DFT results

tetragonal La2AuCu2 (space group No. 127), neutral native Cu interstitial, 30-atom host supercell by DFT-HSE06 → average DOS within approximately ±0.4 eV of the Fermi level 0.597 states/eV per atom